Computed values

[DFT (PBEsol)] NbCoNiAl (#216), (1 1 0) face, film thickness 8.3 Å: density of states within about 0.2 eV of the Fermi level = 0.889 states/eV per atom, largest spin moment on one atom = 0.000 μB, spin polarisation near the Fermi level = -1.99 %